[HSE06] CdSc2SnO6 in R3, No. 146: computed smallest direct gap = 4.291 eV, median energy of the optical transitions = 9.447 eV